alpha-SnO (space group P4/nmm), biaxially strained by +1.6% in the (001) plane; PBE+D3(BJ); ε_zz (z normal to the (001) plane): -1.131 %
CaSrTi2O6 (space group P4mm), +1.5% biaxial strain in the (001) plane; GGA-PBE; ε_zz (z normal to the (001) plane): -2.102 %
FeS (space group P4/nmm), biaxially strained by +0.8% in the (001) plane; PBE+D3(BJ); ε_zz (z normal to the (001) plane): -1.059 %
tetragonal Fe2BaAs2 (space group I4/mmm), biaxially strained by +1.2% in the (001) plane; GGA-PBEsol; ε_zz (z normal to the (001) plane): -1.638 %
ordered AuCl0.5Br0.5 (space group I41md), biaxially strained by -2.4% in the (001) plane; GGA-PBE; ε_zz (z normal to the (001) plane): 2.146 %
BiCuOTe (space group P4/nmm), biaxially strained by +0.5% in the (001) plane; GGA-PBE; ε_zz (z normal to the (001) plane): -0.544 %
CuAu-type InCuSe2, biaxially strained by -2% in the (001) plane; r²SCAN; ε_zz (z normal to the (001) plane): 2.604 %
WO3 (space group P-421m), biaxially strained by +1.2% in the (001) plane; r²SCAN; ε_zz (z normal to the (001) plane): -1.660 %
Au2Mn (space group I4/mmm), biaxially strained by +2.4% in the (001) plane; GGA-PBEsol; ε_zz (z normal to the (001) plane): -2.631 %
NiPtCoFe3 (space group P4mm), biaxially strained by -0.5% in the (001) plane; GGA-PBEsol; ε_zz (z normal to the (001) plane): 0.721 %
NaTmO2 (space group I41/amd), -1.5% biaxial strain in the (001) plane; GGA-PBE; ε_zz (z normal to the (001) plane): 1.800 %
Nb2Ta3Hf2C7 (space group I4mm), biaxially strained by -2% in the (001) plane; GGA-PBEsol; ε_zz (z normal to the (001) plane): 0.655 %